gaseous Os(OH)4, name: tetrahydroxoosmium; binary-encounter-Bethe (BEB) theory on Hartree-Fock orbitals with an ωB97M-V threshold (remark: not checked against measurements; its ionization threshold is unsure; a ground state's spin is unsure); 10 eV total electron ionisation (EI) cross-section: 0.0379 Å²; 12 eV total electron ionisation (EI) cross-section: 0.158 Å²